LAK on r2SCAN geometries predicts that an O atom (bonded to 1 In, 1 Ga and 1 Zn; 3.04 Å from the defect) at an O vacancy holding two H (charge 0; as two H on metals; the missing O was bonded to 2 In and 1 Zn; nearest metals In at 2.1 Å, In at 2.5 Å, Zn at 2.5 Å, Zn at 2.6 Å and Zn at 3.7 Å) in low-density a-InGaZnO<sub>4</sub> (ρ = 4.75 g/cm³) (remark: such values missed their lab check; a learned potential made the glass) has a C_Q(¹⁷O) of 5.17 MHz.